{"formula": "HfTa2O7", "sg": "C2/c", "xc": "r2SCAN+rVV10", "formation energy per atom [eV per atom]": -3.34}